DFT results

* (001) Co₂PdNi₆ surface (C2/m), 14.2-Å-thick slab: DFT (PBEsol) surface energy 2.92 J/m2
* (100) La₃Si₂C₂ surface (I4/mmm), 5.7-Å-thick slab: hybrid DFT (HSE06) work function 3.22 eV
* Ta₃Pt₄, (110)-cut slab, ~7 Å thick, outermost Ta replaced by Nb: DFT (PBEsol) work function 4.71 eV
* KTl₂TaSe₄ (I4̄2m): MACE-MPA-0 (machine-learned potential) formation energy -0.79 eV/atom
* Rb4Au2O (C2/m), (010) surface, 8.7 Å film: hybrid DFT (HSE06) theoretical smallest direct gap 1.908 eV
* Co₂PtNi₈ (C2/m): PBEsol+DMFT largest lasting moment of a d shell in the paramagnet 1.280 μB, largest instantaneous moment of a d shell 1.764 μB, mass enhancement of the quasiparticles 2.588
* RbLiSnCl₆ (P312): HSE12 electron effective mass 0.95 m_e
* lithium zirconate (Li₂ZrO₃) (Cmmm), (010) face, 4.7-Å-thick slab: DFT (PBEsol) surface energy 0.62 J/m2
* Pd₁₀CdNi (C2/m): DFT (LDA) magnetic moment 0.22 μB/atom
* MgIn₂SiO₆ (I4/m): hybrid DFT (HSE06) formation energy -2.04 eV/atom
* Ti₂CoCuAl₄ (R3̄m), neutral Al monovacancy (V(Al)) (8-fold site), periodic cell with 32 atoms: HISS density of states within about 0.4 eV of the Fermi level 0.223 states/eV per atom, spin polarisation near the Fermi level 16.80 %, net spin moment of the cell 11.01 μB, largest spin moment on one atom 1.813 μB
* cubic hafnium(IV) nitride (I4̄3d), Pd replacing Hf (Pd(Hf)), Pd doping level: 4.17%: DFT (PBEsol) lattice constant a 6.660 Å, mean distance from the doped site to its 8 nearest neighbours 2.356 Å, change in volume per atom 0.374 %
* Cs3RbF8 (Immm): DFT (r2SCAN) bulk modulus 22 GPa
* MgZr3N4 (I4/mmm), As substituting for N (next to 2 Mg and 4 Zr), 1 in 20: DFT (PBEsol) substitution energy 4.46 eV
* BaI2O6 (C2/c), (010) surface, 7.9 Å film: hybrid DFT (HSE06) theoretical band gap 5.03 eV
* magnesium aluminate (MgAl₂O₄) (Cmcm), Re replacing Mg (Re(Mg)), 1 out of 6: DFT (r2SCAN) substitution energy 9.22 eV
* Na3CrO4 (I-42m), (100) surface, 7.5 Å film: r²SCAN+rVV10 ionization potential 3.53 eV
* Au₄Ag (I4/mmm), Mg replacing Ag (Mg(Ag)), 1 out of 5: r²SCAN+SOC (remark: doubtful: it includes the strain energy of another functional's geometry) substitution energy -1.19 eV
* Zr₃S₅Te (P31m), two-dimensional crystal, 3-layer: HSE06+D3 mean distance to the nearest neighbour 2.591 Å, height between the outermost atoms 16.05 Å, mean spacing of the layers 6.369 Å
* Co (P6/mmm), (0001) surface, 8.0 Å film: hybrid DFT (HSE06) (remark: doubtful: the cells may be in different spin or electronic states, so their differences needn't come from the stated change) density of states within about 0.2 eV of the Fermi level 0.203 states/eV per atom, spin polarisation near the Fermi level -23.21 %, largest spin moment on one atom 2.305 μB
* manganese carbonate (MnCO₃) (P2/c), (001) face, 11.6-Å-thick slab: DFT (PBEsol) (remark: not the ground state) largest spin moment on one atom 4.287 μB
* (100) MgAl₂GeN₄ surface (I4̄2m), 4.5-Å-thick slab: hybrid DFT (HSE06) theoretical band gap 0.17 eV
* ZrSnS2Se2 (Pmn21), sheet, 3 layers: DFT (PBEsol) (remark: doubtful) ionization potential 6.19 eV
* Ti₄W (P2₁/m): DFT (r2SCAN) shortest distance between two atoms 2.517 Å
* Zr₂CuZn₆ (P3̄m1): DFT (PBEsol) density of states within about 0.2 eV of the Fermi level 0.562 states/eV per atom
* NaAuS₂O₈ (P2₁/c), neutral S antisite on the Au site (S(Au)), 48-atom supercell, elemental reference states: DFT (PBEsol) formation energy 0.73 eV
* LiSb₃O₈ (P2₁/c), Zn replacing Li (Zn(Li)), 1 out of 4: hybrid DFT (HSE06) theoretical widest gap near the Fermi level 2.562 eV, theoretical gap between filled and empty levels 0.000 eV
* Zn₃S₂Se (Cmc2₁), In replacing Zn (In(Zn)) (site 3 of 3), In doping level: 16.7%: DFT (r2SCAN) (remark: doubtful: the moment doesn't fit the electron count, so bands are partly filled on this k-mesh) net spin moment of the cell 0.861 μB, largest spin moment on one atom 0.229 μB
* Ga₆AlN₇ (Cm), neutral Ga antisite on the N site (Ga(N)) (site 2 of 7), periodic cell with 28 atoms: r²SCAN+D3(BJ)-ATM (remark: doubtful: the moment doesn't fit the electron count, so bands are partly filled on this k-mesh) net spin moment of the cell 1.5 μB, largest spin moment on one atom 0.247 μB
* TiNi₃Zn₂ (P3̄m1): HISS theoretical band gap 0.00 eV
* Ca₂Nb₄Ir₃Pt (Amm2): DFT (r2SCAN) density of states within about 0.4 eV of the Fermi level 0.538 states/eV per atom, shear modulus (Hill average) 53.99 GPa, Young's modulus (Hill average) 144.6 GPa, highest zone-centre vibration of the computed cell 282.2 cm⁻¹, Poisson's ratio (Hill average) 0.339, longitudinal speed of sound in a polycrystal 4.765 km/s
* (010) RhAsTe surface (P2₁/c), 12.3-Å-thick slab: MACE-MPA-0 (machine-learned potential) surface energy 0.79 J/m2